When polar orthorhombic (Pca21) HfO2 with La on 12.5% of the cation sites, Ti on 6.25% of the cation sites and compensating vacancies on 3.12% of the O sites (stress-free, one quasi-random Hf26La4Ti2O62 cell, single domain, axis 1 the long one and 3 along the polarization as counted from fluorite) is calculated with HSE06 (remark: not checked against measurements; the polar phase is strongly distorted), the e$_{31}$ is -1.37 C/m2, the e$_{32}$ is -0.58 C/m2, the e$_{15}$ is -0.31 C/m2 and the e$_{24}$ is 0.39 C/m2. When Zn/Ti co-substituted wurtzite Al$_{0.67}$Sc$_{0.33}$N with cation-site fractions of 8.33% Zn and 8.33% Ti (cell and ions relaxed to zero stress, one Al$_{24}$Sc$_{16}$Ti$_4$Zn$_4$N$_{48}$ SQS cell, single ferroelectric domain) is calculated with LDA (remark: not checked against measurements), the e$_{31}$ is -0.92 C/m2, the e$_{15}$ is -0.19 C/m2 and the effective e$_{31}$ of a clamped film is -5.93 C/m2. We ran LDA on polar orthorhombic (Pca21) ZrO$_2$ with Al on 6.25% of the cation sites and compensating vacancies on 1.56% of the O sites ((001) film with ε$_{xx}$ = ε$_{yy}$ = -2% in the film plane, one quasirandom Zr$_{30}$Al$_2$O$_{63}$ supercell, monodomain, index 1 for the long axis, index 3 for the polarization direction relative to fluorite) (remark: not checked against measurements) and found that its e$_{31}$ is 0.03 C/m2, its e$_{32}$ is -1.58 C/m2, its e$_{15}$ is 0.09 C/m2 and its e$_{24}$ is 1.14 C/m2. When polar orthorhombic (Pca21) Hf0.5Zr0.5O2 with Cd on 9.38% of the cation sites and compensating vacancies on 4.69% of the O sites (stress-free, one quasi-random Zr15Hf14Cd3O61 cell, single domain, axis 1 the long one and 3 along the polarization as counted from fluorite) is calculated with HSE06 (remark: not checked against measurements; the polar phase is strongly distorted; a more distorted form of the stress-free polar phase is lower), the e$_{31}$ is 0.06 C/m2, the e$_{32}$ is -0.86 C/m2, the e$_{15}$ is 0.54 C/m2 and the e$_{24}$ is 1.05 C/m2. When wurtzite ZnO with Sc on 4.17% of the cation sites and compensating vacancies on 2.08% of the cation sites (stress-free, one quasi-random Zn45Sc2O48 cell, single domain) is calculated with r2SCAN+rVV10 (remark: not checked against measurements), the e$_{31}$ is -0.51 C/m2, the e$_{15}$ is -0.49 C/m2 and the effective e$_{31}$ of a clamped film is -1.77 C/m2. We ran PBEsol on polar orthorhombic (Pca21) Hf$_{0.5}$Zr$_{0.5}$O$_2$ with Sc on 12.5% of the cation sites and compensating vacancies on 3.12% of the O sites ((111) film with ε$_{xx}$ = ε$_{yy}$ = +2% in the film plane, one quasirandom Hf$_{14}$Zr$_{14}$Sc$_4$O$_{62}$ supercell, monodomain, index 1 for the long axis, index 3 for the polarization direction relative to fluorite) (remark: not checked against measurements; the polar phase is strongly distorted) and found that its e$_{31}$ is -0.71 C/m2, its e$_{32}$ is -2.01 C/m2, its e$_{15}$ is -0.12 C/m2 and its e$_{24}$ is 0.61 C/m2. When Ti-substituted Pca2₁ Hf$_{0.5}$Zr$_{0.5}$O$_2$, 6.25% of cation sites ((001) film with ε$_{xx}$ = ε$_{yy}$ = -3% in the film plane, one quasirandom Hf$_{15}$Zr$_{15}$Ti$_2$O$_{64}$ supercell, monodomain, index 1 for the long axis, index 3 for the polarization direction relative to fluorite) is calculated with r²SCAN (remark: not checked against measurements), the e$_{31}$ is -0.97 C/m2, the e$_{32}$ is -1.97 C/m2, the e$_{15}$ is -0.06 C/m2 and the e$_{24}$ is 0.94 C/m2. When polar orthorhombic (Pca21) ZrO$_2$ with Mg on 3.12% of the cation sites and compensating vacancies on 1.56% of the O sites ((001) film with ε$_{xx}$ = ε$_{yy}$ = -3% in the film plane, one quasirandom Zr$_{31}$MgO$_{63}$ supercell, monodomain, index 1 for the long axis, index 3 for the polarization direction relative to fluorite) is calculated with r²SCAN (remark: not checked against measurements), the e$_{31}$ is -0.34 C/m2, the e$_{32}$ is -2.09 C/m2, the e$_{15}$ is 0.03 C/m2 and the e$_{24}$ is 0.92 C/m2.